Compound & Case & Theory & Remark & A_iso(²⁹Si) [MHz] & ²⁹Si anisotropic hyperfine parameter b (with A∥ = a + 2b) [MHz] \\
\hline
4H-SiC & O–O defect pair (O_i–O_i), 4H polytype, charge -1, spin 1/2, about C1 symmetry, nucleus: Si with 1 O at 1.81 Å and 4 C at 1.90 to 2.00 Å, 2.0 Å from the atom with the most spin & r²SCAN on HSE06 geometries & this charge is never the stable one; the isotropic part lacks core polarization & 8.30 & -2.34 \\
diamond cubic Si & N in an interstitial position (N_i), charge 0, spin 1/2, about Cs symmetry, nucleus: Si with 1 N at 1.73 Å and 3 Si at 2.29 to 2.65 Å, with the most spin & r²SCAN on HSE06 geometries & the isotropic part lacks core polarization & -196 & -47.8 \\
β-Si3N4 & Zr replacing Si (ZrSi), charge -1, spin 1/2, about Cs symmetry, nucleus: Si with 4 N at 1.65 to 1.75 Å, 3.06 Å from the atom with the most spin, mean of 2 alike & DD-PBE0 on HSE06 geometries & the isotropic part lacks core polarization & -51.7 & -2.64 \\
α-quartz SiO2 & C–N defect pair (CO–NO), charge 0, spin 1/2, about C1 symmetry, nucleus: Si with 3 O at 1.62 to 1.64 Å and 1 C at 1.86 Å, 1.86 Å from the atom with the most spin & HSE06 & the isotropic part lacks core polarization & 45.2 & -1.70 \\